First-principles data

According to DFT-PBEsol, K2TaRuO6 (Fm-3m) (remark: not the ground state) has a magnetization M of 0.13 Bohr magnetons per atom.
At the r2SCAN+rVV10 level, Rh5PtAl6 (Cmmm) shows a heat of formation of -1.12 eV atom⁻¹.